First-principles data

r2SCAN meta-GGA gives BiPdSbO₆ (No. 163) (at 300 K) a median free path (heat carriers) of 27 nm, a median speed (heat carriers) of 2.3 km/s and a median lifetime (heat carriers) of 13 ps.
r2SCAN meta-GGA predicts that Ca4SnS5 (I4) (at 600 K) has a median free path (heat carriers) of 6.4 nm, a median speed (heat carriers) of 2.7 km/s and a median lifetime (heat carriers) of 2.5 ps.
r2SCAN meta-GGA gives InGaN₂ (No. 26) (at 600 K) a median free path (heat carriers) of 98 nm, a median speed (heat carriers) of 3.0 km/s and a median lifetime (heat carriers) of 29 ps.
r2SCAN+U predicts that Cu₂NiSnO₄ (No. 10) (at 600 K) has a median free path (heat carriers) of 61 nm, a median speed (heat carriers) of 3.1 km/s and a median lifetime (heat carriers) of 19 ps.
r2SCAN meta-GGA gives La₂AgS₄ (No. 14) (at 300 K) a median free path (heat carriers) of 4.0 nm, a median speed (heat carriers) of 1.3 km/s and a median lifetime (heat carriers) of 3.5 ps.
r2SCAN meta-GGA gives PbB₂O₃F₂ (No. 157) (at 600 K) a median free path (heat carriers) of 5.8 nm, a median speed (heat carriers) of 2.7 km/s and a median lifetime (heat carriers) of 4.3 ps.
r2SCAN+U gives CoCrWO₆ (No. 102) (at 300 K) a median free path (heat carriers) of 130 nm, a median speed (heat carriers) of 3.7 km/s and a median lifetime (heat carriers) of 31 ps.
r2SCAN meta-GGA gives Ca5Si2N6 (C2/m) (at 600 K) a median free path (heat carriers) of 0.97 nm, a median speed (heat carriers) of 2.4 km/s and a median lifetime (heat carriers) of 0.47 ps.
r2SCAN+U gives AlCrGeO₆ (No. 102) (at 600 K) a median free path (heat carriers) of 20 nm, a median speed (heat carriers) of 4.9 km/s and a median lifetime (heat carriers) of 3.3 ps.
r2SCAN+rVV10 gives Cs₂LiNbS₄ (No. 2) (at 300 K) a median free path (heat carriers) of 13 nm, a median speed (heat carriers) of 1.6 km/s and a median lifetime (heat carriers) of 7.0 ps.
r2SCAN meta-GGA predicts that LaHfSbO6 (P-31c) (at 600 K) has a median free path (heat carriers) of 13 nm, a median speed (heat carriers) of 2.6 km/s and a median lifetime (heat carriers) of 4.7 ps.
r2SCAN meta-GGA predicts that olivine-type CaYGaO₄ (at 300 K) has a median free path (heat carriers) of 73 nm, a median speed (heat carriers) of 3.4 km/s and a median lifetime (heat carriers) of 18 ps.